According to r2SCAN+rVV10, the band of the Hf-O stretch of OH bonded to Hf (the higher in wavenumber of 2 such; one mode per cell) at the reacting site before the step Hf-O-H* + SiMe3(NMe2) → Hf-O-SiMe3* + HNMe2 (earlier: HfCl4 binds at O-H and loses Cl as HCl, then H2O replaces the grafted group's Cl with OH, releasing HCl (three times)) on α-cristobalite SiO₂(101) surface with 4.9 single silanol groups per nm² (slab model with a cell area of 1.6 nm²) has an average length of the stretching bonds of 1.919 Å and a Cartesian force constant of the bonded pair projected onto the bond axis of 24.9 eV/Å². At the r²SCAN level, Cr-doped polar orthorhombic Hf₀.₅Zr₀.₅O₂ (Pca2₁) with Cr on 18.8% of cation sites and charge-compensating vacancies on 4.69% of O sites (zero stress, single Hf₁₃Zr₁₃Cr₆O₆₁ SQS, homogeneous polarization switching via Pbcm, O ions crossing the cation planes) (remark: not checked against measurements; an electronic state is unsure) shows a polarization reversal barrier of 198.8 meV per formula unit, an energy difference between the reversed and initial states at fixed dopant positions of 24.6 meV per formula unit and a spontaneous polarisation along c, taken as half the switched charge of 81.7 μC/cm². According to HSE06 ΔSCF, a Si atom (bonded to 3 O at 1.61 to 1.62 Å and 1 N at 1.69 Å; bonded to the added N; 5.2 Å into the amorphous SiO2 from the other interface) at an O vacancy with added NH (charge 0; 6.3 Å into the amorphous SiO2 from the interface) in a stack of amorphous SiO2 on amorphous InGaZnO4 (model 2) (remark: atoms' shifts narrowly missed their lab check; one small model of the interface; the frozen core made Si's shifts 12% too large in test molecules) has a XPS binding-energy shift of Si 2p from the same atom's defect-free value of -0.42 eV. According to rev-vdW-DF2//r2SCAN+rVV10, the etch step (*Si)SiCl3 + H2O(g) → *SiH + SiCl3(OH)(g) (H2O breaking the last Si-Si back bond; once the site has reacted with 2 Cl2) on Si(100)-(2×1), with one Cl on each dimer atom (1.18 nm² cell) (remark: not checked against measurements; includes the strain of a crowded layer; may include the relief of strain in an etched pit) has an energy of reaction for infinitely separated reactants and products of -2.74 eV, an energy of the adsorbed products relative to the separated reactants of -3.15 eV and a desorption energy of the gas-phase product of 0.41 eV.